Calculated properties

With r²SCAN, we obtain for B-doped Σ13 (431)[1̄11] symmetric tilt grain boundary in bcc Mo (one Mo atom replaced by solute per 1.01 nm² of GB, 2.3 Å from the boundary plane) (remark: this method missed its lab check) a segregation energy from interstitial solution in bulk molybdenum (negative when the solute is bound) of -1.25 eV.